Calculations on an S atom (bonded to 2 H, and to 2 Mo of the surface) of intact adsorbed H2S on clean (110) surface of molybdenum (coverage 0.89 per nm²) with r2SCAN ΔSCF on r2SCAN+rVV10 geometries (remark: at best metastable, as a reacted form is lower) yield a S 2p3/2 core-level binding energy (CLBE, Fermi-level reference, aligned to one measured peak) of 164.24 eV.
Calculations on the reaction Br* + H* → HBr(g) (recombinative desorption) at two neighbouring atoms of a step's edge (Si-Br and Si-H) on otherwise H-covered 4H-SiC(000-1) with bilayer steps (2.62 nm² cell) with HSE06-D3(BJ)//r2SCAN+rVV10 (remark: not checked against measurements; a structure isn't fully relaxed; its electronic state is in doubt) yield a reaction energy with products at infinite separation of 4.35 eV and an energy needed to release the adsorbed product into the gas phase of 0.33 eV.
With HSE06 on r2SCAN geometries, we obtain for a Ga atom (neighbours O at 1.81, 1.82 and 1.83 Å; H at 1.73 Å; nearest metal Zn at 3.15 Å; 1.73 Å from the defect) at an O vacancy holding two H (charge +1; as two H on metals; the missing O was bonded to 1 Ga and 2 Zn; nearest metals Zn at 1.8 Å, Ga at 2.2 Å, Zn at 2.5 Å, Zn at 3.3 Å and Ga at 3.7 Å) in InGaZnO$_{4}$ (amorphous, low density, 5.53 g/cm³) (remark: a learned potential made the glass; the structure isn't a minimum in HSE06; this form is never the stable one in HSE06) a N$_{s}$↑ − N$_{s}$↓ in the atom's PAW sphere of -0.002 electrons, an on-site p spin magnetisation within the PAW radius of 0.014 electrons and a d spin density integrated over the atom's PAW sphere of 0.012 electrons.
Calculations on a C atom (in C9H24HfN3; bonded to 3 H and C; one of 3 alike) of the adsorbed product of the step Si-H* + Hf(NEtMe)4 → Si-Hf(NEtMe)3* + HNEtMe on H-terminated Si(100)-(2×1) (one H per dimer atom) (coverage 0.85 per nm²) with HSE06 ΔSCF on r2SCAN+rVV10 geometries (remark: its lab check passed, but had no case like this; the product may have lower forms) yield a C 1s binding energy (referenced to the vacuum level of the adsorbate-free surface, calibrated to one measured line) of 290.09 eV.
With r2SCAN+rVV10, we obtain for the reaction C5H13O2Si* + H* → C3H8 + C2H6O2Si* at a full inhibitor layer of trimethoxy(propyl)silane (bound by Si(nPr)(OMe)3 + H* → SiC5H13O2* + CH4O; 1.8 per nm²) on TiN(111), with a full layer of O in the places of the next N, and H on one O in three (1.62 nm² cell) a d$_{TS}$(H–C) of the bond formed in the reaction of 1.22 angstrom, a Si–C separation at the saddle point for the bond that breaks of 2.14 angstrom, an O–H separation at the saddle point for the bond that breaks of 1.50 angstrom, a lower bound on the imaginary frequency of the transition state of 616 1/cm and a ZPVE contribution to the activation energy of -0.12 eV.
With rev-vdW-DF2, we obtain for cyclic C(C(C)(CH$_{3}$))CCC(CH)CHCH adsorbed on Ru(0001) a shortest C–Ru bond length between adsorbate and surface of 1.93 angstrom and a d$_{max}$(C-C) within the adsorbate of 1.50 angstrom.
With optB88-vdW//rev-vdW-DF2, we obtain for SiI$_{2}$CH$_{3}$* → CH$_{3}$* + SiI$_{2}$* on the Si-terminated TiSi(210) surface (b < c < a) (remark: the same calculation in rev-vdW-DF2 missed its lab check; further bonds break past the saddle) an E$_{a}$ from the adsorbed reactant of 1.82 eV.
With DFT-PBEsol, we obtain for wurtzite AlN with Ca on 8.33% of the cation sites and Ti on 8.33% of the cation sites ((0001) film at 0% biaxial strain, one quasi-random Al40Ca4Ti4N48 cell, single domain) (remark: not checked against measurements) an elastic stiffness C$_{11}$ of 316 GPa, an elastic stiffness C$_{12}$ of 136 GPa, an elastic stiffness C$_{13}$ of 116 GPa, an elastic stiffness C$_{33}$ of 272 GPa and an elastic stiffness C$_{44}$ of 94 GPa.
With rev-vdW-DF2//r2SCAN+rVV10, we obtain for the reaction O-H* + (O)2AlMe* → (O)3Al* + CH4 (later ligand exchange; following O-H* + AlMe3 → O-AlMe2* + CH4 and then O-H* + O-AlMe2* → (O)2AlMe* + CH4; the grafted Al is bonded to one Al, two O and one OH of the surface) on hydroxyl-terminated α-Al$_{2}$O$_{3}$(0001), 15.3 bridging OH per nm² (1.37 nm² cell) (remark: not checked against measurements) a reaction energy with products at infinite separation of 1.69 eV and a reaction energy to the separated products at the best site found of 1.36 eV.
Calculations on the transition state for the gas-phase protolysis reaction Pt(CH$_{2}$CHCH$_{2}$)$_{2}$ + HCOOH → Pt(CH$_{2}$CHCH$_{2}$)(HCOO) + CH$_{3}$CHCH$_{2}$ (singlet path) with ωB97X-D3(BJ) yield a magnitude of the imaginary vibrational frequency of 1208 1/cm and a Hirshfeld fragment charge (first reactant) of 0.09 e.
With G₀W₀@r2SCAN + r2SCAN relaxation energies, we obtain for Ru on Al's site in zinc-blende AlP in F-43m (remark: less sure for a partly filled d or f shell; not converged with the cell's size; not checked against measurements) a transition level ε(1+/0) measured from the VBM of 1.38 eV.
With DFT-PBEsol, we obtain for the band of the symmetric Si-O stretch of O bonded to C and Si (mixed with the skeletal bend at Si bonded to C and three O; the higher in wavenumber of 2 such; one mode per cell) at the reacting site after the step O-H* + SiPh(OMe)3 → O-SiPh(OMe)2* + MeOH on α-cristobalite SiO2(101) with 4.9 single silanols per nm² (1.6 nm² cell) (remark: the product may have lower forms) an average length of the bonds undergoing the stretching vibration of 1.656 angstrom.
With r2SCAN+rVV10 with PBEsol's Born charges and ε∞, we obtain for a (001) superlattice of rock-salt MgO and BeO (2 and 1 cation planes in turn, stress-free, space group Cc, pseudocubic axes a ≤ b, single domain at 0 K and fixed strain) (remark: not checked against measurements; the rock-salt cell is probably only metastable; functionals give different forms of the rock-salt cell; functionals disagree over twofold along one direction; functionals give different space groups; r2SCAN+rVV10 misses the rise in permittivity seen in real (Be,Mg)O films) an average static dielectric constant of 8.99, a cross-plane static dielectric constant κ of 9.52, an ε$_{a}$(0) of 8.25, a total (electronic + ionic) dielectric constant along b of 9.18 and a static dielectric constant along c of 9.54.
With B3LYP-D4/C-PCM with no outer waters, we obtain for GeF$_{4}$²⁻ (aq) (seesaw, singlet) a largest harmonic wavenumber of 457 1/cm.
Calculations on the reaction C4H12NOSi* + H* → C4H13NOSi at a full inhibitor layer of bis(dimethylamino)dimethylsilane (bound by SiMe2(NMe2)2 + H* → SiC4H12N* + C2H7N; 1.7 per nm²) on amorphous HfO2 with 6.7 OH per nm² (1.19 nm² cell) with transition-state theory on r2SCAN+rVV10 (remark: this method missed its lab check on layers' densities and losses; one patch of a glass that a learned potential made) yield an Arrhenius activation energy of the forward reaction at 250 °C of 0.94 eV, a decadic logarithm of the prefactor k$_{0}$ (in s⁻¹) for the forward step at 250 °C of 11.3, a 250 °C rate constant in the forward direction, as log10(k/s⁻¹) of 2.3, a log10 of the rate constant of the reverse reaction in s⁻¹ at 250 °C of 12.9, an E$_{A}$ (Arrhenius) for volatile product desorption at 250 °C of 1.58 eV and a log10 A (s⁻¹) for desorption of the gaseous product at 250 °C of 20.2.
With DFT (r2SCAN), we obtain for ZrPdGe in Pnma (r2SCAN structure, axes b < a < c) (remark: its Fermi surface is small, so slight doping could change this greatly) a ballistic-limit conductance per cross-sectional area, current crossing the (111) plane of 0.0467 ×10¹⁵ S/m².
Calculations on an As antisite on the Ga site (As$_\text{Ga}$) in zinc-blende GaAs (net spin 0 μB at charge +2 and 1 μB at charge +1) with HISS (remark: this method missed its lab check) yield a transition level ε(2+/1+) measured from the VBM of 0.68 eV and a transition level ε(2+/1+) measured down from the CBM of 1.03 eV.
With r2SCAN+rVV10, we obtain for dichlorobis(cyclopentadienyl)hafnium adsorbed on amorphous TiO$_{2}$ with 4.1 OH per 100 Å² of surface (1.46 nm² cell) (remark: not checked against measurements; one patch of a glass that a learned potential made) an E$_{ads}$ of the molecule (negative = bound) of -1.42 eV.
Calculations on Ga on Hf's site in HfZrO4 in Pc (net spin 0 μB at charge -1 and 1 μB at charge -2) with DD-r2SCAN (remark: one charge is never the lowest (negative U); such values missed their lab check) yield an energy released on relaxing charge state -1 from the equilibrium geometry of charge state -2 to its own of 1.51 eV, a dimensionless Huang–Rhys coupling constant S for the defect relaxing in charge state -1 from its charge -2 geometry of 38, a ħω_eff, charge state q = -1, along the -1/-2 configuration coordinate of 35 meV and a ħω_eff, charge state q = -2, along the -1/-2 configuration coordinate of 29 meV.
With ωB97M-V//ωB97X-D3(BJ), we obtain for gaseous ZnH(CF3) (name: hydrido(trifluoromethyl)zinc) (remark: not checked against measurements) an ionization energy without geometry relaxation of 11.08 eV, an adiabatic ionisation potential (AIP) of 10.18 eV, an adiabatic electron affinity E$_{ea}$ of 0.29 eV and a vertical detachment energy of the anion of 1.26 eV.
Calculations on the gas-phase reaction Al(N(CH3)2)2(iPr-amd) → Al(CH3CH(CH3)NC(CH2)NCH(CH3)CH3)(N(CH3)2) + HN(CH3)2 (iPr-amd: N,N'-diisopropylacetamidinate) with CCSD(T)//PBE0-D3(BJ) (remark: not checked against measurements) yield an enthalpy change for the reaction at 298 K of 227.8 kJ mol⁻¹.
With DFT (r2SCAN), we obtain for the H–As complex (H$_\text{i}$–As$_\text{Te}$) in sphalerite-type CdTe (charge 0, C3v symmetry, local vibrational mode: the highest of 3, mainly a stretch of As-H) (remark: the neighbours' giving way would lower it by roughly 1%) an anharmonic fundamental frequency in the independent-mode approximation of 2007 1/cm, an anharmonic first-overtone frequency of 3971 1/cm, an anharmonic fundamental wavenumber with deuterium substituted for hydrogen of 1438 1/cm, an anharmonic H/D frequency ratio of 1.395 and an anharmonic frequency shift relative to the harmonic value of -2.9 %.
With rev-vdW-DF2, we obtain for the elementary step SiHCl$_{2}$* + * → SiCl$_{2}$* + H* on W(110) (remark: not checked against measurements) a reaction energy at infinite separation of the adsorbed species of -0.19 eV.
Calculations on an intermediate in the gas-phase ligand metathesis Rh(CH$_{2}$CHCH$_{2}$)$_{3}$ + BCl$_{3}$ → Rh(CH$_{2}$CHCH$_{2}$)$_{2}$Cl + BCl$_{2}$CH$_{2}$CHCH$_{2}$ (singlet, with both the old and the new bonds) with ωB97M-V//ωB97X-D3(BJ) (remark: not checked against measurements) yield an enthalpy at 298 K with respect to the infinitely separated reactants of -99.0 kJ mol⁻¹.
Calculations on an O atom (bonded to 2 In, 1 Ga and 1 Zn; 3.74 Å from the defect) at interstitial H (charge -1; as H on metal; nearest metals In at 1.9 Å, Zn at 2.0 Å, In at 2.0 Å, Ga at 3.2 Å and In at 3.5 Å) in amorphous indium gallium zinc oxide with an atomic ratio of In:Ga:Zn = 4:1:1 with DFT (r2SCAN) (remark: such values missed their lab check; a learned potential made the glass; usually not the lowest form at this charge) yield a ¹⁷O NMR quadrupolar coupling parameter C_Q of 2.57 MHz and an EFG tensor asymmetry of 0.76.
With ωB97M-V//ωB97X-D3(BJ), we obtain for the gas-phase dissociative electron attachment e⁻ + SiMe3 → SiMe2⁻ + CH3 (remark: not checked against measurements) a thermodynamic threshold (T = 0 K) of 2.25 eV.
Calculations on a C atom (in C2H3O2; bonded to 2 O and C) of reacted acetic acid (split into C2H3O2 (on Ga) and H (on N)) on bare GaN(10-10) (coverage 1.01 per nm²) with r2SCAN ΔSCF on r2SCAN+rVV10 geometries (remark: not checked against measurements; other products may be lower; less sure, as electrons probably drifted into a level that the hole pulls down) yield a C 1s core-electron binding energy shift (ΔCEBE) relative to C bound to 2 O and C in an isolated AcOH molecule of -1.63 eV and a C 1s BE shift due to final-state effects (ref. C bound to 2 O and C in AcOH vapour) of -2.70 eV.
Calculations on gas-phase dissociative attachment (e + AgCl(CO) → CO + AgCl⁻) with r2SCAN-D4//ωB97X-D3(BJ) (remark: not checked against measurements) yield a thermodynamic threshold (T = 0 K) of -0.27 eV.
With transition-state theory on r2SCAN+rVV10, we obtain for a single Ru adatom on Cu(111) with Al in a quarter of its top layer (remark: not checked against measurements; functionals disagree on its spin; the added element's arrangement is assumed; only a scale, as the barrier is under 3 kT) a site-to-site jump frequency per path along the easiest direction at 250 °C of 1.8e+11 s⁻¹ and a site-to-site jump frequency per path along the easiest direction at 400 °C of 3.1e+11 s⁻¹.
With PBE0-D3(BJ)/SMD//B3LYP-D4, we obtain for the hydrolytic cleavage by H$_{3}$O⁺(aq) of the Si–O bond in Si(NH$_{2}$)$_{3}$-OSiH$_{3}$ (a molecular model of SiO_xN_y) (3 further explicit waters, etchant at 1 mol/L, associative path) (remark: this method missed its lab check; the change with temperature is unreliable; probably overstates the barrier, as another protonated group would leave first) a log10 of the Eyring rate constant per bond (s⁻¹) at 80 °C and 1 M etchant of -2.5 and a log10 of the Eyring rate constant per bond (s⁻¹) at 160 °C and 1 M etchant of 0.2.
With PBEsol on r2SCAN geometries, we obtain for an added Li atom in a-Zr$_{2}$Al$_{2}$O$_{7}$ (charge 0, mean over cells' lowest sites) (remark: not checked against measurements; a learned potential made the glass; charge or spin leaves the guest in some cells) a solution energy referenced to bulk Li of -0.78 eV and a solution energy with a gas-phase Li atom as reference of -2.46 eV.
With r2SCAN-D4//ωB97X-D3(BJ), we obtain for gaseous B2Br4 (name: diboron tetrabromide) (remark: this method's mean absolute error is over its lab check's limit) an ionization energy without geometry relaxation of 9.46 eV.